Computed values

- Sn(100) on HfO2(101) (tetragonal zirconia structure): r²SCAN+rVV10 with HSE06 band edges n-type SBH 2.04 eV